Simulation summary

Crystal & Theory & Remark & Bond cleavage energy at 0 K [eV] \\
\hline
the gas-phase dissociation Nb(O)HEt2 → Nb(O)Et2 + H & PBE0-D3(BJ)//ωB97X-D3(BJ) & not checked against measurements & 2.91 \\